Computed values

crystal, symmetry, case, method, remark, result
Ba3Au, Cmcm, -, MS-B86bl, -, density of electronic states g(E) within roughly 0.4 eV on either side of the Fermi level 1.225 states/eV per atom
uranium diantimonide, P4/nmm, "bismuth-on-antimony substitution (8-fold site), 1 of 16 replaced", vdW-DF2, -, density of electronic states g(E) within roughly 0.4 eV on either side of the Fermi level 1.670 states/eV per atom; cell spin magnetic moment 0.001 μB; maximum atom-resolved spin moment 1.952 μB
Sc₂Au₂Zn₃, C2/m, "neutral vacant scandium site, 28 atoms per supercell, pure elements as reference", hybrid DFT (HSE06), doubtful: it includes the strain energy of another functional's geometry, defect formation energy 2.84 eV
Pd8AuIn2, Immm, "(001) surface, 18.0 Å film", HISS, -, density of electronic states g(E) within roughly 0.2 eV on either side of the Fermi level 0.268 states/eV per atom
K₃Ta₂PbO₉, P3̄m1, "barium-on-potassium substitution (site 1 of 2), 1 of 6 replaced", HSE12, -, density of electronic states g(E) within roughly 0.4 eV on either side of the Fermi level 0.303 states/eV per atom
(110)-oriented Sr₂Ca₂In₂N surface, I4₁/amd, 5.5 Å thick film, hybrid DFT (HSE06), -, workfunction 2.77 eV
La₃Ni₂N₃Sb₂, I4/mmm, -, hybrid DFT (HSE06), -, density of electronic states g(E) within roughly 0.4 eV on either side of the Fermi level 0.190 states/eV per atom
ScFeAl2, P4/mmm, "neutral Al vacancy, 32-atom cell", hybrid DFT (HSE06), -, density of electronic states g(E) within roughly 0.4 eV on either side of the Fermi level 0.369 states/eV per atom; spin polarization ratio near the Fermi energy 16.30 %; cell spin magnetic moment 23.12 μB; maximum atom-resolved spin moment 2.580 μB
TaMo₃SeS₅Te₂, Cm, -, HSE06+D3(BJ), doubtful: it includes the strain energy of another functional's geometry, TaMo₃Se₆Te₂–TaMo₃S₆Te₂ mixing energy (Cm endmembers as reference) -7.700 meV atom⁻¹
MgLaPd₂Ge₂, P3̄m1, -, DFT (r2SCAN), -, V/N 19.5 Å^3/atom
Mg₂VO₃, Immm, -, hybrid DFT (HSE06), -, theoretical width of the largest electronic gap close to EF 3.293 eV; theoretical E_gap (HOMO-LUMO) 3.293 eV; maximum atom-resolved spin moment 2.336 μB
(112̄0)-oriented SrPtZn surface, P6̄m2, 8.6 Å thick film, DFT (r2SCAN), -, average nearest-neighbor distance 2.695 Å; z_max − z_min of the slab's atomic positions 6.668 Å; minimum distance between any two atoms 2.461 Å